Computed values

Ag3SnP7 [P2_1/m, #11], T/K = 300
functional: r2SCAN
phonon frequency below which 50% of the heat is carried: 34 cm-1
phonon frequency below which 90% of the heat is carried: 88 cm-1